Simulation summary

crystal	case	method	remark	Ti-Br distance at the transition state (a bond that the reaction forms) [Å]	O-H distance at the transition state (a bond that the reaction forms) [Å]	Br-H distance at the transition state (a bond that the reaction breaks) [Å]	O-Sr distance at the transition state (a bond that the reaction breaks, shorter of two) [Å]	O-Sr distance at the transition state (a bond that the reaction breaks, longer of two) [Å]	O-Ti distance at the transition state (a bond that the reaction breaks, shorter of two) [Å]
clean TiO₂-terminated (001) surface of tetragonal SrTiO₃	etch step *Ti + *OH + HBr(g) → *Ti-Br + H2O(g) (HBr turning OH into H2O, with its Br going to Ti; once the site has reacted with 1 HBr), A = 1.21 nm² per surface cell	r2SCAN+rVV10	the reference surface relaxed to a lower form	2.83	1.77	1.47	3.07	3.28	2.11